Computed values

| Compound | Symmetry | System | Functional | Remark | Result |
|---|---|---|---|---|---|
| indium gallium zinc oxide | P2/m | Hf_In-F_i complex, row-ordered Ga/Zn, charge state 0, at the In site coordinated by 6 O (2.17–2.23 Å) | DFT (r2SCAN) | - | Bader charge of O (mean over 3 atoms 3.1 Å from the defect's centre) -1.29 e; Bader charge of O (mean over 2 atoms 3.4 Å from the defect's centre) -1.30 e; Bader charge of Ga (one atom 3.4 Å from the defect's centre) 1.95 e; Bader charge of O (mean over 2 atoms 4.4 Å from the defect's centre) -1.30 e; Bader charge of Ga (one atom 4.7 Å from the defect's centre) 1.89 e; Bader charge of O (one atom 4.9 Å from the defect's centre) -1.30 e |
| quartz (silicon(IV) oxide) | P3_221 | F_O-H_i complex, charge +1, spin 1/2, about C1 symmetry, nucleus: O with 2 Si at 1.61 to 1.62 Å, 2.48 Å from the atom with the most spin | hybrid DFT (HSE06) | this charge is never the stable one | principal ¹⁷O hyperfine value (smallest in size) -10.8 MHz; principal ¹⁷O hyperfine value (middle in size) -10.9 MHz; principal ¹⁷O hyperfine value (largest in size) -19.0 MHz; core-polarization part of the isotropic ¹⁷O hyperfine coupling 1.73 MHz |